rutile germanium oxide (space group P42/mnm, no. 136), missing germanium atom neighboring germanium-site silicon, charge -3, spin 1/2, about C1 symmetry, nucleus: Ge with 6 O at 1.77 to 1.95 Å, 3.55 Å from the atom with the most spin; HSE06; e²qQ/h of ⁷³Ge: 48.8 MHz; η_EFG: 0.46; atomic spin population (Voronoi partitioning): 0.000 electrons
wurtzite AlN (space group P63mc), Ge on Al's site next to Zr on Al's site, charge -1, spin 1/2, about Cs symmetry, nucleus: Ge with 3 N at 1.98 to 2.00 Å and 1 Zr at 2.60 Å, part of the defect, 2.6 Å from the atom with the most spin; HSE06; e²qQ/h of ⁷³Ge: 68.5 MHz; η_EFG: 0.35; atomic spin population (Voronoi partitioning): 0.129 electrons; s-projected spin magnetization within the atom's PAW sphere: -0.017 electrons; spin-up minus spin-down p occupation in the atom's PAW sphere: 0.026 electrons; d-orbital spin population in the atom's PAW sphere: 0.018 electrons
hexagonal La2O3 (space group P-3m1), Ge on La's site next to Ge on La's site, charge -1, spin 1/2, about C1 symmetry, nucleus: Ge with 3 O at 1.93 to 1.97 Å, part of the defect, 4.18 Å from the atom with the most spin; PBEsol on HSE06 geometries (remark: this charge is never the stable one); e²qQ/h of ⁷³Ge: 56.3 MHz; atomic spin population (Voronoi partitioning): 0.000 electrons
cubic yttrium(III) oxide (space group Ia-3, no. 206), yttrium-site germanium neighboring yttrium-site germanium, charge -1, spin 1/2, on the Y site with 6 O at a mean 2.28 Å and the Y site with 6 O at a mean 2.28 Å, about C1 symmetry, nucleus: Ge with 3 O at 1.92 to 2.03 Å, part of the defect, 3.73 Å from the atom with the most spin; HSE06 (remark: this charge is never the stable one); e²qQ/h of ⁷³Ge: 63.7 MHz; η_EFG: 0.48; atomic spin population (Voronoi partitioning): 0.001 electrons; spin-up minus spin-down p occupation in the atom's PAW sphere: 0.001 electrons
α-Al2O3 (space group R-3c), Ge on Al's site next to Hf on Al's site, charge +1, spin 1/2, about C3 symmetry, nucleus: Ge with 3 O at 1.83 Å, part of the defect and with the most spin; HSE06 (remark: this charge is never the stable one); e²qQ/h of ⁷³Ge: 14.4 MHz; η_EFG: 0.00; atomic spin population (Voronoi partitioning): 0.402 electrons; s-projected spin magnetization within the atom's PAW sphere: 0.291 electrons; spin-up minus spin-down p occupation in the atom's PAW sphere: 0.106 electrons; d-orbital spin population in the atom's PAW sphere: 0.004 electrons
wurtzite GaN (space group P63mc), Ge on Ga's site next to Li on Ga's site, charge +1, spin 1, about C1 symmetry, nucleus: Ge with 4 N at 1.83 to 1.90 Å, part of the defect, 3.87 Å from the atom with the most spin; HSE06; e²qQ/h of ⁷³Ge: 21.8 MHz; η_EFG: 0.39; atomic spin population (Voronoi partitioning): 0.000 electrons